Formula; Symmetry; Case; Method; Remark; Result
ferroelectric lithium niobate; R3c, No. 161; interstitial As; HSE06; "a lower state may be missing; an unsure finite-size correction; the host's gap is unsure; the guest may have taken a host atom's site; this method missed its lab check"; "transition level above valence band (+5/+3) 2.97 eV; transition level below conduction band (+5/+3) 2.26 eV"
amorphous In-Zn-O with In:Zn = 2:1; -; "O atom (bonded to 2 In and 1 Zn; to 2 In and 2 Zn without the defect; 3.81 Å from the defect) at an O vacancy (charge +2; the missing O was bonded to 3 In and 1 Zn; nearest metals Zn at 1.9 Å, In at 2.3 Å, In at 2.6 Å, In at 2.7 Å and In at 3.2 Å)"; LAK on r²SCAN geometries; "such values missed their lab check; a learned potential made the glass"; quadrupole coupling C_Q of ¹⁷O 3.32 MHz